First-principles data

We ran PET-OMat-S+D3(BJ) (machine-learned potential) on a neutral O monovacancy (4-fold site) in monoclinic HfO2 (space group No. 14) (Hf-rich environment, 24 atoms per supercell) and found that its E_f is 1.1 eV.

We ran GGA-PBE on a neutral native Si interstitial in GeN4Si2 (space group No. 11) (28-atom supercell, elemental reference states) (remark: doubtful: it includes the strain energy of another functional's geometry) and found that its E_f is 3.7 eV.

We ran LAK on a neutral Ti vacancy (next to 4 C and 2 N) in Ti4CN3 (space group P4/mmm) (32-atom cell, from the pure elements) (remark: doubtful: it includes the strain energy of another functional's geometry) and found that its E_f is 4.9 eV.

When a neutral interstitial H atom in wurtzite AsGa (space group No. 186) (As-rich environment, 36 atoms per supercell) is calculated with GGA-PBEsol, the E_f is 1.7 eV.